Computed values

monoclinic ordered Si₂.₅Ge₀.₅N₄ [Cc] (-2.4% uniaxial strain along [100]) was studied in PBEsol (remark: doubtful), where its directional harmonic mean hole mass ⟨1/mh*⟩⁻¹ equals 1.424 m₀. orthorhombic YScAl₂N₄ [Pmm2] was studied in PBE, where its directional harmonic mean hole mass ⟨1/mh*⟩⁻¹ equals 0.420 m₀. trigonal ordered Mg₀.₅Zn₀.₅Se [P3m1] was studied in SCAN, where its directional harmonic mean hole mass ⟨1/mh*⟩⁻¹ equals 0.399 m₀. Within PBE, tetragonal GaAl₂NP₂ [I4̄m2] is found to have a directional harmonic mean hole mass ⟨1/mh*⟩⁻¹ of 0.252 m₀. SnSiO4 [P2] was studied in LDA (remark: doubtful), where its directional harmonic mean hole mass ⟨1/mh*⟩⁻¹ equals 4.981 m₀. Within rev-vdW-DF2, tetragonal MgSnO₂ [P4mm] (remark: doubtful) is found to have a directional harmonic mean hole mass ⟨1/mh*⟩⁻¹ of 2.660 m₀. monoclinic AsB₃O₆ [C2] was studied in GLLB-SC (remark: doubtful), where its directional harmonic mean hole mass ⟨1/mh*⟩⁻¹ equals 4.308 m₀. Within PBEsol, orthorhombic LuYAl₂O₆ [Imm2] is found to have a directional harmonic mean hole mass ⟨1/mh*⟩⁻¹ of 1.025 m₀. Within TPSS, orthorhombic KLaZr₂O₆ [Pmma] (+1.5% biaxial strain in the (001) plane) (remark: doubtful) is found to have a directional harmonic mean hole mass ⟨1/mh*⟩⁻¹ of 2.316 m₀. Within PBEsol, rhombohedral zinc(II) selenide [R3m] (+1% biaxial strain in the (0001) plane) is found to have a directional harmonic mean hole mass ⟨1/mh*⟩⁻¹ of 0.231 m₀, a strain energy of 1.609 meV atom⁻¹ and a ⟨σ∥⟩ (tension positive) of 1.272 GPa. Experimentally, unstrained ZnSe (zincblende, F-43m) has a hole mass of 0.6 m_e. rhombohedral MnZnC₂O₆ [R3̄] was studied in r²SCAN (remark: doubtful), where its directional harmonic mean hole mass ⟨1/mh*⟩⁻¹ equals 3.532 m₀. Within PW91, BaCd2P2 [P-3m1] is found to have a directional harmonic mean hole mass ⟨1/mh*⟩⁻¹ of 0.164 m₀. tetragonal NaBiSn₂O₆ [P4mm] was studied in PBE (remark: doubtful), where its directional harmonic mean hole mass ⟨1/mh*⟩⁻¹ equals 1.984 m₀. tetragonal ordered ZrGe₀.₅Si₀.₅O₄ [I4̄] (-2% uniaxial strain along [100]) was studied in LDA, where its directional harmonic mean hole mass ⟨1/mh*⟩⁻¹ equals 1.348 m₀, its strain energy equals 3.956 meV atom⁻¹ and its uniaxial tensile stress (negative in compression) equals -6.083 GPa. Within LDA, Sn4S2TeSe [Pm] is found to have a directional harmonic mean hole mass ⟨1/mh*⟩⁻¹ of 0.705 m₀. Within PBEsol, cubic Rb₂NaSbCl₆ [Fm3̄m] (on the lattice of Rb2CuSbCl6) is found to have a directional harmonic mean hole mass ⟨1/mh*⟩⁻¹ of 1.811 m₀. In2SeS [Pmn21] (at 2 GPa) was studied in PBE, where its directional harmonic mean hole mass ⟨1/mh*⟩⁻¹ equals 0.331 m₀. monoclinic HfSn₃S₆Se₂ [Cm] was studied in GLLB-SC, where its directional harmonic mean hole mass ⟨1/mh*⟩⁻¹ equals 0.881 m₀. orthorhombic Cu₃NbSe₂S₂ [Cmm2] (-1% biaxial strain in the (001) plane) was studied in LDA, where its directional harmonic mean hole mass ⟨1/mh*⟩⁻¹ equals 0.629 m₀. monoclinic silver orthophosphate [C2/c] (-1% biaxial strain in the (010) plane) was studied in PBE, where its directional harmonic mean hole mass ⟨1/mh*⟩⁻¹ equals 1.561 m₀, its strain energy equals 0.666 meV atom⁻¹ and its ⟨σ∥⟩ (tension positive) equals -0.616 GPa. Within PBE+D4, Ga2AlN3 [P63mc] (+3.38% shear strain between [0001] and [11-20]) is found to have a directional harmonic mean hole mass ⟨1/mh*⟩⁻¹ of 0.545 m₀. anhydrite (CaSO4) [Cmcm] (+0.8% uniaxial strain along [100]) was studied in PBEsol (remark: doubtful), where its directional harmonic mean hole mass ⟨1/mh*⟩⁻¹ equals 3.841 m₀. Within PBEsol, rhombohedral InAlO₃ [R3] (+2.25% biaxial strain in the (0001) plane) (remark: doubtful) is found to have a directional harmonic mean hole mass ⟨1/mh*⟩⁻¹ of 2.886 m₀. monoclinic Ba₂SrTi₃O₉ [Pm] (+1.2% biaxial strain in the (001) plane) was studied in r2SCAN+rVV10 (remark: doubtful), where its directional harmonic mean hole mass ⟨1/mh*⟩⁻¹ equals 1.228 m₀.